At the revPBE+D3(BJ) level, In2GaAlS6 (P-6m2) shows an electron effective mass m* of 0.09 m₀.
At the PBEsol level, TlReS4 (I41/amd) shows an electron effective mass m* of 0.71 m₀.
According to r2SCAN+rVV10, SnHfO4 (P-421m) (+1.5% uniaxial strain along [110]) has an electron effective mass m* of 0.41 m₀.
According to PBE, Mg₂ZnO₃ (P-3m1, No. 164) (+2.4% (0001) biaxial strain, out-of-plane dimension fixed) has an electron effective mass m* of 0.31 m₀.
At the PBE level, cubic sodium magnesium trifluoride shows an electron effective mass m* of 0.55 m₀.
According to PBE, ordered Sn₀.₂₅Ge₀.₂₅Si₀.₅O₂ (C2, No. 5) (+1.2% (100) biaxial strain) has an electron effective mass m* of 0.65 m₀.
At the PBEsol+U level, magnesium titanium trioxide (MgTiO₃) (Imma, No. 74) shows an electron effective mass m* of 0.94 m₀.
At the LDA level, ordered Sc₀.₅In₀.₅N (Pmn2₁, No. 31) ([001] axis strained by +2.4%, remaining dimensions unchanged) shows an electron effective mass m* of 0.35 m₀.
According to PBEsol, ordered GaAs₀.₇₅P₀.₂₅ (Cm, No. 8) (-1% (001) biaxial strain) has an electron effective mass m* of 0.12 m₀. In experiments on GaAs0.75P0.25 (alloy, F-43m), the electron mass is 0.15 m_e (5.7e+18 carriers per cm³, 300 K, n-type, reflectivity and Faraday rotation).
According to LDA, 4H-carborundum (P6₃mc, No. 186) has an electron effective mass m* of 0.36 m₀. Measurements on it find an electron mass of 0.36 m_e (4H, conductivity).
At the optB88-vdW level, CaB2SnO6 (R-3) (at 6 GPa) shows an electron effective mass m* of 0.75 m₀.
According to LAK, HgBe4Te5 (I-4) has an electron effective mass m* of 1.34 m₀.